First-principles data

Crystal  Space group  System  Method  Remark  Result
Cd3MgS2Te2  Cm  -  GLLB-SC  doubtful  orientationally averaged effective hole mass (harmonic average) 0.352 m_0
Nb4N5  I4/m  -  mBEEF  -  DOS near EF (about ±0.4 eV) 0.226 states/eV per atom
NiPt4Ti5Ge5  Cm  -  DFT-PBEsol  -  computed maximum bandgap in the neighbourhood of the Fermi energy 0.833 eV; computed electronic gap between occupied and empty levels 0.833 eV
Ni2Pt3Co  C2/m  -  EAM (force field)  -  lowest zone-center optical phonon frequency (negative if imaginary) 48.23 cm-1
Mo11V  Immm  -  DFT-r2SCAN  -  DOS near EF (about ±0.4 eV) 0.556 states/eV per atom
Al2CuAu7  I4/mmm  -  DFT-r2SCAN  -  unit cell dimension a 4.179 Å; c-axis lattice parameter 20.04 Å
Ir4ScSr2Ge3  P-4m2  Al substituting for Ge (4-fold site), 1 out of 12  r2SCAN+D3(BJ)-ATM  -  DOS near EF (about ±0.4 eV) 0.379 states/eV per atom
Pt2Co  I41/amd  -  DFT-r2SCAN  -  average volume per atom 14.2 Å³/atom